BaP [P-62m], at 300 K | r2SCAN+rVV10 | median phonon mean free path for heat conduction 38 nm | median group velocity of heat-carrying phonons 2.0 km/s | τ_median of heat-conducting phonons 16 ps
PtAgAsO6 [P-31c] | r²SCAN | phonon free energy Fph(50 K) 70 meV atom⁻¹ | phonon free energy Fph(100 K) 69 meV atom⁻¹ | phonon free energy Fph(200 K) 60 meV atom⁻¹ | phonon free energy Fph(298 K) 45 meV atom⁻¹ | phonon free energy Fph(600 K) -38 meV atom⁻¹ | phonon free energy Fph(1000 K) -203 meV atom⁻¹
HfTi2Pd4Sb4 [I-42m] | r²SCAN | average on-site force constant of Hf 187 N/m | average on-site force constant of Ti 132 N/m | average on-site force constant of Pd 159 N/m | average on-site force constant of Sb 156 N/m
SnLa3O3 [C2/m] | r²SCAN (remark: has imaginary modes; may be too low, without LO-TO splitting) | ω_max 471 cm⁻¹
Sb2Si3O9 [P63/m] | r2SCAN+rVV10 | average on-site force constant of Sb 320 N/m | average on-site force constant of Si 742 N/m | average on-site force constant of O 332 N/m
Al2CaTe4 [P4/nbm] | r2SCAN+rVV10 | Ca phonon band center 111 cm⁻¹ | Al phonon band center 279 cm⁻¹ | Te phonon band center 99 cm⁻¹
Li4P4O8N4H4·4H2O [P-1], n-type conduction | r2SCAN + SOC | thermoelectric power (TEP) at 600 K with doping of 1e+18 per cubic centimetre -516 μV K⁻¹ | thermoelectric power (TEP) at 600 K with doping of 1e+19 per cubic centimetre -319 μV K⁻¹ | thermoelectric power (TEP) at 600 K with doping of 1e+20 per cubic centimetre -141 μV K⁻¹
Bi2O6Se [Ccce] | r²SCAN | linear strain along a (%) per 1% increase in volume 0.35 | per cent change in b-axis length for a unit-cell volume change of 1 per cent 0.28 | Δc/c0 in percent at a ΔV/V0 of 1% 0.37
VCu3Te2S2 [Cmm2] | r²SCAN | na 3.137 | refractive index for light polarized along the b axis 2.882 | refractive index for light polarized along the c axis 2.835
PtNiLa2O6 [P21/c], at 300 K | r2SCAN+U | cutoff frequency for 50% of the phonon heat transport 51 cm⁻¹ | cutoff frequency for 90% of the phonon heat transport 145 cm⁻¹
KB21H18 [C2], n-type conduction | HSE06 + SOC | thermoelectric power (TEP) at 300 K with doping of 1e+18 per cubic centimetre -686 μV K⁻¹ | thermoelectric power (TEP) at 300 K with doping of 1e+19 per cubic centimetre -487 μV K⁻¹ | thermoelectric power (TEP) at 300 K with doping of 1e+20 per cubic centimetre -288 μV K⁻¹ | thermoelectric power (TEP) at 300 K with doping of 1e+21 per cubic centimetre -77 μV K⁻¹
Sr2MnSi2O7 [P-421m] | r2SCAN+U | mean linear expansion coefficient α at 100 K 5.9 ×10⁻⁶ K⁻¹ | mean linear expansion coefficient α at 200 K 8.5 ×10⁻⁶ K⁻¹ | mean linear expansion coefficient α at 300 K 9.6 ×10⁻⁶ K⁻¹ | mean linear expansion coefficient α at 400 K 10.3 ×10⁻⁶ K⁻¹ | mean linear expansion coefficient α at 500 K 10.7 ×10⁻⁶ K⁻¹ | mean linear expansion coefficient α at 700 K 11.1 ×10⁻⁶ K⁻¹
GaSm3 [Pm-3m] | r²SCAN | relative increase in electrical resistivity with temperature at 300 K 0.34 % per K | volume resistivity at 77 K 24 μΩ·cm | lowest 8 nm nanowire resistivity among the three axes at 300 K 110 μΩ·cm | 300 K current-weighted mean free path of conduction electrons 1.4 nm | Drude relaxation time at 300 K 2.9 fs | electronic part of the thermal conductivity at 300 K derived from the electrical resistivity via the W–F law 7.1 W/(m K)
nickel(II) orthosilicate olivine | r2SCAN+U | rms displacement u_rms of O along [100] at T = 298 K 0.073 Å | square root of the b-axis mean-square displacement of O at 298 K 0.072 Å | 298 K rms displacement ⟨u_c²⟩^(1/2) of oxygen atoms 0.067 Å
YAlTeO6 [P-31c], electrons | r2SCAN + SOC | thermoelectric power (TEP) at 300 K with doping of 1e+18 per cubic centimetre -425 μV K⁻¹ | thermoelectric power (TEP) at 300 K with doping of 1e+19 per cubic centimetre -232 μV K⁻¹ | thermoelectric power (TEP) at 300 K with doping of 1e+20 per cubic centimetre -84 μV K⁻¹ | thermoelectric power (TEP) at 300 K with doping of 1e+21 per cubic centimetre -63 μV K⁻¹
VMn2O5 [C2/c], at 600 K | r2SCAN+U | lattice thermal conductivity along the a axis 2.9 W/(m K) | κ_lat (b axis) 2.0 W/(m K) | κ_lat (c axis) 2.1 W/(m K)
Ni5O8 [C2/m] | HSE | optical dielectric constant 8.49 | optical index n 2.91 | birefringence 0.569 | electronic zero-frequency reflectivity R(0) 0.239 | electronic polarizability αe 21.0 Å³ per formula unit
silver hexafluorotitanate (Ag2TiF6) [P-31m] | r²SCAN (remark: has imaginary modes) | optical dielectric constant 3.07 | ionic permittivity 5.97 | optical index n 1.75 | birefringence 0.009 | electronic zero-frequency reflectivity R(0) 0.075 | electronic polarizability αe 12.7 Å³ per formula unit
Ca2SF2 [P-3m1] | r²SCAN | cV(298 K) 0.745 kJ/(kg K)
europia (Eu2O3) [C2/m] | r²SCAN (remark: may be too low, without LO-TO splitting) | ω_max 515 cm⁻¹
NbAg3Se2S2 [Cmm2] | r2SCAN + SOC | Seebeck coefficient α at 900 K without doping 495 μV K⁻¹
Ca2GeSiN4 [I-4] | r²SCAN | E_form -1.11 eV/atom
copper indium telluride (CuInTe2) [I-42d] | r2SCAN+rVV10 | phonon free energy Fph(50 K) 20 meV atom⁻¹ | phonon free energy Fph(100 K) 14 meV atom⁻¹ | phonon free energy Fph(200 K) -14 meV atom⁻¹ | phonon free energy Fph(298 K) -53 meV atom⁻¹ | phonon free energy Fph(600 K) -218 meV atom⁻¹ | phonon free energy Fph(1000 K) -495 meV atom⁻¹
AlBeNa3Si2O8 [P21212], hole carriers | HSE06 + SOC | thermoelectric power (TEP) at 900 K with doping of 1e+18 per cubic centimetre 830 μV K⁻¹ | thermoelectric power (TEP) at 900 K with doping of 1e+19 per cubic centimetre 631 μV K⁻¹ | thermoelectric power (TEP) at 900 K with doping of 1e+20 per cubic centimetre 432 μV K⁻¹ | thermoelectric power (TEP) at 900 K with doping of 1e+21 per cubic centimetre 230 μV K⁻¹